{"formula": "DyCoSi3", "sg": "I4mm", "xc": "GGA-PBEsol", "ρ [g/cm³]": 6.710, "average nearest-neighbor distance ⟨dNN⟩ [Å]": 2.343, "unit-cell edge length a [Å]": 3.988, "cell length c [Å]": 9.513, "average Co-site bond length (5 nearest neighbors) [Å]": 2.211}